First-principles data

Compound  Space group  experiment  Functional  Heat of formation [eV per atom]
InBa3Se4Cl  I4/mcm  -  r2SCAN+rVV10  -2.06
TlAuTe2  P4/mbm  -  r2SCAN+rVV10  -0.17
Ba2Pb  Pnma  formation enthalpy -201 kJ/mol  r2SCAN+rVV10  -0.75
Zr2Ta5In  P4/mmm  -  DFT-r2SCAN  -0.07